Compound  Case  Method  Remark  Ga 2p core-level shift (CLS) from the mean Ga binding energy in the pristine film [eV]
InGaZnO$_4$ in a low-density amorphous state at 4.75 g/cm³  Ga atom (neighbours O at 1.81, 1.83 and 1.91 Å; H at 1.64 Å; nearest metal In at 3.14 Å; 1.64 Å from the defect) at an O vacancy holding two H (charge +2; as one H on metal and a hydroxyl; the missing O was bonded to 2 In and 1 Ga; nearest metals Ga at 1.7 Å, In at 2.0 Å, In at 2.4 Å, Ga at 3.3 Å and Zn at 3.8 Å)  r2SCAN ΔSCF  not checked against measurements; a learned potential made the glass; without the cell's charged background, about 0.2 eV higher per unit of positive charge  0.46